Compound; Symmetry; Functional; Highest phonon frequency ω_max [cm^-1]; Average phonon frequency ⟨ω⟩ [cm^-1]; Debye characteristic temperature from the first moment of the phonon spectrum [K]; Maximum phonon gap width Δω_max [cm^-1]; Zero-point energy [meV/atom]; Specific heat at constant volume at 298 K [kJ/(kg K)]
TiTaVO6; P42nm; r2SCAN+U; 843; 372; 715; 32; 69.3; 0.450